Simulation summary

Formula & Space group & Case & Theory & Remark & Result \\
\hline
Pb$_3$PtSe$_3$Te & P4/mmm & - & r²SCAN & - & a-axis lattice constant 6.079 angstrom; c 5.902 angstrom; density ρ 8.992 g cm⁻³; mean nearest-neighbor separation 2.951 angstrom \\
Pt$_3$PdSiGe$_3$ & Pm & -1% biaxial strain in the (001) plane & r²SCAN & - & DOS within ~0.2 eV of E$_F$ 0.279 states/eV per atom; strain energy 2.543 meV/atom; ⟨σ$_∥$⟩ (tension positive) -2.317 GPa \\
CuAu-I ordered InGaAs2 & P-4m2 & +1.5% biaxial strain in the (001) plane & SCAN & doubtful: the result may have an error that comes from the set-up or the analysis & lowest optical-branch frequency at the BZ center (negative for an imaginary mode) 112.9 cm^-1 \\
CSi9 & I-4m2 & - & PET-OMAD-S (machine-learned potential) & - & bulk modulus K 101 GPa \\